Computed values

Formula	Space group	Functional	Mean Bader charge (Fe) [e]	Mean Bader charge (Rh) [e]	Mean Bader charge (Ir) [e]
FeRh6Ir	Fm-3m	r²SCAN	0.84	-0.11	-0.21